compound, system, theory, remark, result
a free-standing (001) film of 4 cation layers cut from polar orthorhombic (Pca21) Hf0.5Zr0.5O2, "polar axis c, Hf and Zr in alternate planes, with 1 × (F⁻ added on the positive face and O replaced by F on the negative face) per 26 Å² cell", one-shot HSE06 on r2SCAN+rVV10 orbitals and geometries, not checked against measurements; the k-mesh can miss a band edge, IE (positive polar face) 7.14 eV; ionisation potential at the negatively polarised face 8.15 eV; E_ea (positively polarised face) 2.21 eV; EA (negative polar face) 3.22 eV; calculated band-gap energy (counting any surface states) 4.94 eV
a free-standing (100) film of 6 cation layers cut from antipolar orthorhombic (Pbca) ZrO2, "indexed on a 10.1 × 5.3 × 5.1 Å cell, with 1 × (O replaced by 2 F) on each face per 27 Å² cell", HSE06 on r2SCAN+rVV10 geometries, not checked against measurements; the k-mesh can miss a band edge, ionisation potential averaged over the two faces 9.80 eV; EA (average of both surfaces) 4.28 eV; calculated band-gap energy (counting any surface states) 5.52 eV
Pca2_1 HfO2 (111) slab in vacuum (4 cation layers), "polar direction c, 45 Å² surface cell with 1 F⁻ attached to the positive face and 1 O exchanged for F on the negative face", one-shot HSE06 on r2SCAN+rVV10 orbitals and geometries, not checked against measurements; the k-mesh can miss a band edge, IE (positive polar face) 8.37 eV; ionisation potential at the negatively polarised face 7.78 eV; E_ea (positively polarised face) 2.45 eV; EA (negative polar face) 1.86 eV; calculated band-gap energy (counting any surface states) 5.93 eV
"5-cation-layer α-Ga2O3(0001) slab (corundum, R-3c) in vacuum", "orientation given in the axes of a 5.0 × 5.0 × 13.4 Å cell, both faces clean", r2SCAN+rVV10, the same calculation in HSE06 missed its lab check; the k-mesh can miss a band edge, ionisation energy I from bulk E_v (mean of top and bottom faces) 7.26 eV
"freestanding (100)-oriented film of θ-phase Al2O3 (C2/m, 6 cation layers thick)", "indices based on a 11.8 × 2.9 × 5.6 Å unit cell, 2×1 supercell, coverage of 2 H2O per 33 Å² on each side", one-shot HSE06 on r2SCAN+rVV10 orbitals and geometries, this method missed its lab check; sensitive to the arrangement of H; the k-mesh can miss a band edge, ionisation energy I from bulk E_v (mean of top and bottom faces) 6.88 eV
freestanding rutile-type TiO2 (P42/mnm) nanosheet with (101) faces and a thickness of 10 cation layers, clean surface, r2SCAN+rVV10, not checked against measurements; the k-mesh can miss a band edge, ionisation potential averaged over the two faces 6.93 eV; EA (average of both surfaces) 4.62 eV; calculated band-gap energy (counting any surface states) 2.31 eV
free-standing (100) film of 6 cation layers cut from body-centred tetragonal (P42/mnm) GaN, "orientation given in the axes of a 5.5 × 5.5 × 3.2 Å cell, both faces clean", r2SCAN+rVV10, not checked against measurements; the k-mesh can miss a band edge, ionisation potential averaged over the two faces 5.84 eV; EA (average of both surfaces) 3.61 eV; calculated band-gap energy (counting any surface states) 2.24 eV